First-principles data

Compound	Case	Functional	Remark	Result
amorphous oxide with a metal composition of In:Ga:Zn = 1:4:1	Ga atom (bonded to 4 O; 3.24 Å from the defect) at interstitial H (charge -1; as H on metal; nearest metals Ga at 1.6 Å, Zn at 1.8 Å, Ga at 2.8 Å, Ga at 2.9 Å and In at 3.1 Å)	LAK on r2SCAN geometries	such values missed their lab check; a learned potential made the glass; usually not the lowest form at this charge; includes a lasting rearrangement of the glass; the sign means little, as η is near 1	quadrupole coupling C_Q of ⁷¹Ga 12.8 MHz
a-GaZnO (Ga:Zn = 5:1)	Ga atom (bonded to 4 O at 1.81 to 1.85 Å) (the highest in coupling of 3 such), melt-quench model no. 6, without defects	LAK on r2SCAN geometries	such values missed their lab check; a learned potential made the glass; the sign means little, as η is near 1	quadrupole coupling C_Q of ⁷¹Ga 14.1 MHz
a-InGaO (In:Ga = 1:5)	Ga atom (neighbours O at 1.78, 1.84, 1.88 and 1.95 Å; nearest metal Ga at 2.76 Å; 2.45 Å from the defect) at an O vacancy (charge +2; the missing O was bonded to 1 In and 2 Ga; nearest metals Ga at 2.1 Å, Ga at 2.4 Å, In at 2.5 Å, Ga at 3.6 Å and Ga at 3.6 Å)	LAK on r2SCAN geometries	such values missed their lab check; a learned potential made the glass; includes a lasting rearrangement of the glass	quadrupole coupling C_Q of ⁷¹Ga 26.9 MHz; field-gradient asymmetry η 0.67
amorphous In-Ga oxide (In:Ga = 2:1)	Ga atom (bonded to 5 O; 2.72 Å from the defect) at interstitial H (charge +1; as a hydroxyl; nearest metals In at 2.4 Å, In at 2.4 Å, In at 2.7 Å, Ga at 2.7 Å and Ga at 2.9 Å)	r²SCAN	such values missed their lab check; a learned potential made the glass	quadrupole coupling C_Q of ⁷¹Ga 8.3 MHz; field-gradient asymmetry η 0.77
amorphous oxide with a metal composition of In:Ga:Zn = 1:3:2	Ga atom (bonded to 4 O; 3.54 Å from the defect) at an O vacancy (charge +2; the missing O was bonded to 1 In, 1 Ga and 2 Zn; nearest metals Ga at 2.0 Å, Zn at 2.1 Å, Zn at 2.5 Å, In at 2.7 Å and Ga at 3.5 Å)	LAK on r2SCAN geometries	such values missed their lab check; a learned potential made the glass; includes a lasting rearrangement of the glass	quadrupole coupling C_Q of ⁷¹Ga -16.3 MHz
Ga2O3 in the amorphous phase	Ga atom (bonded to 5 O; 2.48 Å from the defect) at interstitial H (charge -1; as a hydroxyl; nearest metals Ga at 2.5 Å, Ga at 2.6 Å, Ga at 2.9 Å, Ga at 3.2 Å and Ga at 3.2 Å)	r²SCAN	such values missed their lab check; a learned potential made the glass; it may ionize in a larger cell; metals trap two of the electrons	quadrupole coupling C_Q of ⁷¹Ga -23.5 MHz; field-gradient asymmetry η 0.15
a-InGaO (In:Ga = 1:2)	Ga atom (with a share of the trapped electrons; neighbours O at 1.87, 1.99 and 2.07 Å; nearest metal In at 2.62 Å; 1.78 Å from the defect) at an O vacancy holding one H (charge -1; as H on metal; the missing O was bonded to 2 In and 1 Ga; nearest metals In at 1.6 Å, Ga at 1.8 Å, In at 2.5 Å, Ga at 3.1 Å and Ga at 3.3 Å)	r²SCAN	such values missed their lab check; a learned potential made the glass; metals trap two of the electrons, and in HSE06 such forms are almost never as stable as charge +1	quadrupole coupling C_Q of ⁷¹Ga -39.6 MHz; field-gradient asymmetry η 0.15
amorphous In-Ga-Zn oxide (In:Ga:Zn = 3:2:1)	Ga atom (bonded to 4 O; 2.77 Å from the defect) at interstitial H (charge -1; as a hydroxyl; nearest metals In at 2.6 Å, Zn at 2.6 Å, In at 2.7 Å, Ga at 2.8 Å and Ga at 3.0 Å)	r²SCAN	such values missed their lab check; a learned potential made the glass; it may ionize in a larger cell; metals trap two of the electrons, and in HSE06 such forms are almost never as stable as charge +1	quadrupole coupling C_Q of ⁷¹Ga -17.4 MHz; field-gradient asymmetry η 0.47
a-GaZnO (Ga:Zn = 1:1)	Ga atom (bonded to 4 O; 3.64 Å from the defect) at interstitial H (charge -1; as H on metal; nearest metals Zn at 1.6 Å, Zn at 1.7 Å, Ga at 2.8 Å, Ga at 3.3 Å and Zn at 3.4 Å)	LAK on r2SCAN geometries	such values missed their lab check; a learned potential made the glass; usually not the lowest form at this charge; includes a lasting rearrangement of the glass; the sign means little, as η is near 1	quadrupole coupling C_Q of ⁷¹Ga -12.7 MHz
amorphous oxide with a metal composition of In:Ga:Zn = 3:1:1	Ga atom (bonded to 5 O; 3.40 Å from the defect) at interstitial H (charge +1; as a hydroxyl; nearest metals Zn at 2.2 Å, In at 2.4 Å, In at 2.6 Å, Ga at 2.6 Å and In at 2.9 Å)	r²SCAN	such values missed their lab check; a learned potential made the glass; the sign means little, as η is near 1	quadrupole coupling C_Q of ⁷¹Ga -9.2 MHz; field-gradient asymmetry η 0.90
a-InGaO (In:Ga = 1:1)	Ga atom (bonded to 4 O; to 5 O without the defect; 2.29 Å from the defect) at an O vacancy (charge +2; the missing O was bonded to 1 In and 3 Ga; nearest metals Ga at 2.2 Å, Ga at 2.3 Å, Ga at 2.3 Å, In at 2.7 Å and Ga at 3.0 Å)	LAK on r2SCAN geometries	such values missed their lab check; a learned potential made the glass	quadrupole coupling C_Q of ⁷¹Ga 32.5 MHz
a-GaZnO (Ga:Zn = 2:1)	Ga atom (bonded to 4 O; 3.87 Å from the defect) at interstitial H (charge +1; as a hydroxyl; nearest metals Ga at 2.4 Å, Zn at 2.5 Å, Zn at 2.6 Å, Ga at 2.8 Å and Ga at 3.1 Å)	HSE06 on r2SCAN geometries	such values missed their lab check; a learned potential made the glass	quadrupole coupling C_Q of ⁷¹Ga 23.9 MHz
amorphous In-Ga-Zn oxide (In:Ga:Zn = 1:3:6)	Ga atom (bonded to 4 O at 1.84 to 1.90 Å), defect-free, quenched sample 8	LAK on r2SCAN geometries	such values missed their lab check; a learned potential made the glass	quadrupole coupling C_Q of ⁷¹Ga 20.5 MHz
amorphous oxide with a metal composition of In:Ga:Zn = 1:2:1	Ga atom (bonded to 4 O at 1.81 to 1.88 Å) (the 2nd highest in coupling of 3 such), melt-quench model no. 6, without defects	LAK on r2SCAN geometries	such values missed their lab check; a learned potential made the glass	quadrupole coupling C_Q of ⁷¹Ga 12.1 MHz
amorphous oxide with a metal composition of In:Ga:Zn = 2:3:1	Ga atom (bonded to 4 O; 3.42 Å from the defect) at an O vacancy with one H 3.4 Å away (charge -1; as H on metal; the missing O was bonded to 2 In, 1 Ga and 1 Zn; the metals nearest to the vacant site are In at 1.5 Å, In at 1.8 Å, In at 2.6 Å, In at 2.8 Å and Ga at 3.4 Å)	HSE06 on r2SCAN geometries	such values missed their lab check; a learned potential made the glass; metals trap two of the electrons, and in HSE06 such forms are almost never as stable as charge +1; the sign means little, as η is near 1	quadrupole coupling C_Q of ⁷¹Ga -15.2 MHz
a-InGaZnO4 (cooling rate 3 K/ps)	Ga atom (bonded to 4 O; 3.60 Å from the defect) at an O vacancy (charge +2; the missing O was bonded to 1 Ga and 2 Zn; nearest metals Zn at 2.1 Å, Ga at 2.1 Å, Zn at 2.9 Å, In at 2.9 Å and Ga at 3.1 Å)	r²SCAN	such values missed their lab check; a learned potential made the glass; includes a lasting rearrangement of the glass	quadrupole coupling C_Q of ⁷¹Ga -20.7 MHz; field-gradient asymmetry η 0.15